Crystal & Symmetry & System & Theory & Remark & Result \\
\hline
orthorhombic AlVO₄ (aluminium vanadate) & #63 & (110) facet, 9.1 Å thick film & r²SCAN & - & surface energy γ 1.53 J/m^2 \\
rhombohedral K₂MgC₂O₆ & #166 & Na-on-Mg substitution, 1 out of 4 & PBEsol & - & substitution energy E_sub 3.18 eV \\
Ga2SSeTe & Cm & (010) surface, 7.8 Å film & LDA & - & theoretical band-gap energy 1.68 eV \\
MgZnS2 & I-42d & - & r2SCAN+D4 & - & theoretical lowest direct bandgap 3.446 eV \\
hexagonal PdPtGe & #186 & neutral Ge vacancy, 36 atoms/cell & PBEsol & - & electronic density of states near the Fermi level (within about 0.4 eV) 0.375 states/eV per atom \\
CoPtNi3Al3 & Pm & neutral Al vacancy (site 2 of 3), 24-atom cell & HSE06 & - & electronic density of states near the Fermi level (within about 0.4 eV) 0.390 states/eV per atom \\
monoclinic Co₇Ge₃ & #12 & - & PBEsol & - & lowest zone-center optical phonon frequency (negative if imaginary) 89.67 cm⁻¹ \\
trigonal BaZn₂Bi₂ & #164 & (101̄1) facet, 10.8 Å thick film & HSE06 & - & theoretical lowest direct bandgap 0.781 eV \\
rhombohedral KMg₂Cd₂As₃ & #166 & neutral Ar interstitial, 32 atoms per supercell, pure elements as reference & PET-OMat-S (machine-learned potential) & - & defect formation energy 1.92 eV \\
CrCdO6I & P312 & - & PBEsol+DMFT & not the ground state & maximum dynamically screened moment of a d shell in the paramagnetic state 2.905 μ_B; largest instantaneous d-shell magnetic moment 3.061 μ_B \\
BeAg2GeS4 & I-4 & Se substituting for S, 12.5% Se & HSE06 & - & unit-cell edge length a 5.709 angstrom; lattice constant c 9.945 angstrom; average bond length at the dopant site (4 nearest neighbors) 2.473 angstrom; relative change in volume per atom 1.923 % \\
trigonal La₃BiSe₂ & #164 & I-on-Se substitution, 1 out of 8 & PET-OMAD-S (machine-learned potential) & - & substitution energy E_sub 1.53 eV \\
rhombohedral BaMg₂Ag₄Zn & #166 & Au-on-Ag substitution (13-fold site), 1 out of 16 & PBEsol & - & substitution energy E_sub -0.62 eV \\
M'-yttrium tantalate & #13 & Sn-on-Y substitution, 1 out of 4 & r²SCAN & - & unit-cell edge length a 5.112 angstrom; b-axis length 5.541 angstrom; lattice constant c 5.285 angstrom; average bond length at the dopant site (8 nearest neighbors) 2.421 angstrom; relative change in volume per atom 1.082 % \\
cubic Ca₈Rh & #225 & - & PBEsol & - & aggregate compressional wave velocity V_P 3.857 km/s; polycrystalline shear wave velocity 2.049 km/s; Debye temperature (elastic) 204.4 K \\
RuAgCu₂ & - & (112̄0) surface slab, film thickness ~8 Å & MS1 & - & electronic density of states near the Fermi level (within about 0.2 eV) 0.613 states/eV per atom; spin polarization around the Fermi energy 8.74 % \\